Computed values

NaTaOCl4 (C2/m), sheet, 1 layer by HSE06+D3 -> average nearest-neighbor distance 2.319 Å, height difference Δz between the highest and lowest atoms 3.692 Å, unit-cell edge length a 3.841 Å, b-axis lattice constant 6.889 Å
(100)-oriented Cl6HgMnRb2 surface (Fm-3m), 10.8 Å thin film by DFT (r2SCAN) (remark: not the ground state) -> average nearest-neighbor distance 2.635 Å, distance between the top and bottom atomic planes of the slab 10.54 Å, minimum nearest-neighbour distance 2.312 Å
(001)-oriented marcasite-type NiSe2 surface, 3.6 Å thin film by DFT (r2SCAN) -> average nearest-neighbor distance 2.204 Å, distance between the top and bottom atomic planes of the slab 1.749 Å, minimum nearest-neighbour distance 2.204 Å
(111)-oriented AlY3 surface (Pm-3m), 5.4 Å thin film by DFT (r2SCAN) -> average nearest-neighbor distance 3.153 Å, distance between the top and bottom atomic planes of the slab 2.867 Å, minimum nearest-neighbour distance 3.153 Å
(010)-oriented CoFe2Ni3 surface (Cmmm), 20.9 Å thin film by DFT (r2SCAN) -> average nearest-neighbor distance 2.456 Å, distance between the top and bottom atomic planes of the slab 19.36 Å, minimum nearest-neighbour distance 2.427 Å
CoPtNi3Al3 (P4mm), (110) surface, 6.0 Å film by DFT (r2SCAN) -> average nearest-neighbor distance 2.408 Å, distance between the top and bottom atomic planes of the slab 4.319 Å, minimum nearest-neighbour distance 2.329 Å
W2SeTe3 (Cm), sheet, 2 layers by r2SCAN+rVV10 -> average nearest-neighbor distance 2.628 Å, height difference Δz between the highest and lowest atoms 10.71 Å, average interlayer distance d 7.033 Å
(010)-oriented Au3In2Sb surface (Cmcm), 3.7 Å thin film by DFT (r2SCAN) -> average nearest-neighbor distance 2.715 Å, distance between the top and bottom atomic planes of the slab 2.183 Å, minimum nearest-neighbour distance 2.708 Å
(100)-oriented ordered ZnSe0.4Te0.6 surface (Imm2), 4.2 Å thin film by hybrid DFT (HSE06) -> average nearest-neighbor distance 2.468 Å, distance between the top and bottom atomic planes of the slab 2.853 Å, minimum nearest-neighbour distance 2.383 Å
(001)-oriented AuNiY surface (P21/c), 10.3 Å thin film by DFT (r2SCAN) -> average nearest-neighbor distance 2.562 Å, distance between the top and bottom atomic planes of the slab 9.452 Å, minimum nearest-neighbour distance 2.280 Å
(010)-oriented Fe4GaZn surface (C2/m), 6.0 Å thin film by DFT (r2SCAN) -> average nearest-neighbor distance 2.473 Å, distance between the top and bottom atomic planes of the slab 4.175 Å, minimum nearest-neighbour distance 2.447 Å
(10-10)-oriented BiMg5 surface (P-62m), 9.6 Å thin film by DFT (r2SCAN) -> average nearest-neighbor distance 3.090 Å, distance between the top and bottom atomic planes of the slab 7.938 Å, minimum nearest-neighbour distance 3.001 Å
Co2Y3, (0001) thin film, approximately 12 Å thick, with Dy on the outermost Y sites by DFT (PBEsol) -> average nearest-neighbor distance 2.747 Å, height difference Δz between the highest and lowest atoms 9.668 Å, nearest-neighbor distance between a substituted site and the rest of the film 2.787 Å
(110)-oriented CoGeNb surface (F-43m), 14.0 Å thin film by DFT (r2SCAN) -> average nearest-neighbor distance 2.401 Å, distance between the top and bottom atomic planes of the slab 12.08 Å, minimum nearest-neighbour distance 2.329 Å
(100)-oriented HgLi2Se4Si surface (I-42m), 5.7 Å thin film by hybrid DFT (HSE06) -> average nearest-neighbor distance 2.327 Å, distance between the top and bottom atomic planes of the slab 5.667 Å, minimum nearest-neighbour distance 2.177 Å
(010)-oriented MgTe3Zn2 surface (Cmc21), 11.4 Å thin film by hybrid DFT (HSE06) -> average nearest-neighbor distance 2.671 Å, distance between the top and bottom atomic planes of the slab 9.322 Å, minimum nearest-neighbour distance 2.656 Å